First-principles data

Cs2PbCdBr3Cl3 [Pmmm]; DFT (LDA) (remark: doubtful: it includes the strain energy of another functional's geometry); E_mix (ref. Cs2PbCdBr6 and Cs2PbCdCl6, both P4/mmm) -2.002 meV atom⁻¹